First-principles data

BeIr4Si2 [Pnma] | GGA-PBEsol | hardening of the highest Raman-active phonon for 1% linear compression 25.5 cm⁻¹
BiAl2InSb2 [P3m1] | r2SCAN+rVV10 | net magnetic moment μ 0.0 Bohr magnetons per atom